UNi3 (P6_3/mmc) / DFT (r2SCAN) / G-modulus: 40 GPa / Young's modulus (Y): 112 GPa